Computed values

amorphous In-Zn oxide (In:Zn = 1:3), O atom (bonded to 2 In and 2 Zn; 3.27 Å from the defect) at interstitial H (charge -1; as H on metal; nearest metals Zn at 1.7 Å, Zn at 1.7 Å, Zn at 2.9 Å, In at 2.9 Å and Zn at 3.1 Å)
functional: DFT-r2SCAN
remark: not checked against measurements; a learned potential made the glass; usually not the lowest form at this charge; without the cell's charged background, about 0.2 eV higher per unit of positive charge; with the core hole its sign may differ
ΔEB(O 1s, initial state) with respect to the pristine-film O average: 0.29 eV
O 1s binding energy shift in the initial-state approximation, relative to the same atom without the defect: 0.16 eV

amorphous InGaZnO4 quenched at 270 K/ps, O atom (bonded to 1 In, 1 Ga and 2 Zn; 2.95 Å from the defect) at interstitial H (charge -1; as a hydroxyl; nearest metals Zn at 2.4 Å, Zn at 2.4 Å, In at 2.5 Å, Ga at 2.6 Å and In at 2.6 Å)
functional: DFT-r2SCAN
remark: not checked against measurements; a learned potential made the glass; metals trap two of the electrons, and in HSE06 such forms are almost never as stable as charge +1; without the cell's charged background, about 0.2 eV higher per unit of positive charge; with the core hole its sign may differ
ΔEB(O 1s, initial state) with respect to the pristine-film O average: 0.12 eV
O 1s binding energy shift in the initial-state approximation, relative to the same atom without the defect: -0.05 eV

a-Ga2O3, O atom (bonded to 3 Ga; 3.17 Å from the defect) at interstitial H (charge -1; as a hydroxyl; nearest metals Ga at 2.4 Å, Ga at 2.5 Å, Ga at 2.5 Å, Ga at 2.6 Å and Ga at 2.7 Å)
functional: DFT-r2SCAN
remark: not checked against measurements; a learned potential made the glass; metals trap two of the electrons, and in HSE06 such forms are almost never as stable as charge +1; includes a lasting rearrangement of the glass; without the cell's charged background, about 0.2 eV higher per unit of positive charge; with the core hole its sign may differ
ΔEB(O 1s, initial state) with respect to the pristine-film O average: -0.40 eV
O 1s binding energy shift in the initial-state approximation, relative to the same atom without the defect: -0.91 eV

amorphous indium-zinc oxide (1:1 In:Zn), O atom (bonded to 1 In and 3 Zn; 3.57 Å from the defect) at interstitial H (charge +1; as a hydroxyl; nearest metals Zn at 2.4 Å, In at 2.5 Å, Zn at 2.6 Å, In at 2.6 Å and In at 2.7 Å)
functional: DFT-r2SCAN
remark: not checked against measurements; a learned potential made the glass; without the cell's charged background, about 0.2 eV higher per unit of positive charge; with the core hole its sign may differ
ΔEB(O 1s, initial state) with respect to the pristine-film O average: -0.27 eV
O 1s binding energy shift in the initial-state approximation, relative to the same atom without the defect: 0.37 eV

amorphous In-Ga-Zn oxide (In:Ga:Zn = 2:1:1), O atom (bonded to 2 In and 1 Ga; 3.39 Å from the defect) at interstitial H (charge -1; as a hydroxyl; nearest metals Ga at 2.4 Å, Zn at 2.6 Å, Ga at 2.6 Å, Ga at 2.6 Å and In at 2.9 Å)
functional: DFT-r2SCAN
remark: not checked against measurements; a learned potential made the glass; the structure isn't a minimum in HSE06; metals trap two of the electrons, and in HSE06 such forms are almost never as stable as charge +1; includes a lasting rearrangement of the glass; without the cell's charged background, about 0.2 eV higher per unit of positive charge; with the core hole its sign may differ
ΔEB(O 1s, initial state) with respect to the pristine-film O average: -0.03 eV
O 1s binding energy shift in the initial-state approximation, relative to the same atom without the defect: 0.02 eV

amorphous In-Ga-Zn oxide (In:Ga:Zn = 2:1:2), O atom (bonded to 1 In, 1 Ga and 1 Zn; to 1 In, 1 Ga and 2 Zn without the defect; 3.30 Å from the defect) at interstitial H (charge +1; as a hydroxyl; nearest metals In at 2.5 Å, Ga at 2.7 Å, In at 2.7 Å, In at 2.9 Å and Ga at 2.9 Å)
functional: DFT-r2SCAN
remark: not checked against measurements; a learned potential made the glass; without the cell's charged background, about 0.2 eV higher per unit of positive charge; with the core hole its sign may differ
ΔEB(O 1s, initial state) with respect to the pristine-film O average: 0.19 eV
O 1s binding energy shift in the initial-state approximation, relative to the same atom without the defect: -0.05 eV

a-In–Ga–Zn–O with cation ratio In:Ga:Zn = 5:1:6, O atom (bonded to 1 In, 1 Ga and 1 Zn; 3.57 Å from the defect) at interstitial H (charge -1; as H on metal; nearest metals In at 2.1 Å, In at 2.2 Å, In at 2.2 Å, In at 2.9 Å and Zn at 2.9 Å)
functional: DFT-r2SCAN
remark: not checked against measurements; a learned potential made the glass; usually not the lowest form at this charge; without the cell's charged background, about 0.2 eV higher per unit of positive charge; with the core hole its sign may differ
ΔEB(O 1s, initial state) with respect to the pristine-film O average: 0.33 eV
O 1s binding energy shift in the initial-state approximation, relative to the same atom without the defect: -0.11 eV

amorphous indium-gallium oxide (1:5 In:Ga), O atom (bonded to 3 Ga; 3.83 Å from the defect) at interstitial H (charge -1; as a hydroxyl; nearest metals Ga at 2.4 Å, Ga at 2.7 Å, In at 2.7 Å, Ga at 2.9 Å and Ga at 3.6 Å)
functional: DFT-r2SCAN
remark: not checked against measurements; a learned potential made the glass; metals trap two of the electrons, and in HSE06 such forms are almost never as stable as charge +1; includes a lasting rearrangement of the glass; without the cell's charged background, about 0.2 eV higher per unit of positive charge; with the core hole its sign may differ
ΔEB(O 1s, initial state) with respect to the pristine-film O average: 0.23 eV
O 1s binding energy shift in the initial-state approximation, relative to the same atom without the defect: -0.01 eV

amorphous indium-zinc oxide (5:1 In:Zn), O atom (bonded to 3 In and 1 Zn; 3.46 Å from the defect) at an O vacancy holding two H (charge +2; as one H on metal and a hydroxyl; the missing O was bonded to 4 In and 1 Zn; nearest metals Zn at 2.0 Å, In at 2.3 Å, In at 2.6 Å, In at 2.7 Å and In at 2.8 Å)
functional: DFT-r2SCAN
remark: not checked against measurements; a learned potential made the glass; without the cell's charged background, about 0.2 eV higher per unit of positive charge; with the core hole its sign may differ
ΔEB(O 1s, initial state) with respect to the pristine-film O average: 0.07 eV
O 1s binding energy shift in the initial-state approximation, relative to the same atom without the defect: 0.19 eV